First-principles data

Cl on S's site near the interface of amorphous HfO2 on monolayer MoS2 (defect depth 1.3 Å from interface 1, host monolayer MoS$_{2}$) was studied in r2SCAN+rVV10 (remark: one site in one model; a metastable level in HSE06; includes a wider rearrangement of the stack; a broken-symmetry spin state; its depth differs with its charge; the same calculation in HSE06 missed its lab check), where its energy separation from the monolayer MoS$_{2}$ VBM up to the (-1/-2) transition level equals 1.31 eV.
an S vacancy near the interface of amorphous SiO2 on monolayer MoS2 (1.5 Å into the monolayer MoS2 from interface 2, at a site bonded to 3 Mo) was studied in r2SCAN+rVV10 (remark: one site in one model; a nearby site is lower; the defect moves or rebonds away from this site; not converged with the cell's size; a broken-symmetry spin state; the same calculation in HSE06 missed its lab check), where its energy separation from the monolayer MoS$_{2}$ VBM up to the (0/-1) transition level equals 1.47 eV.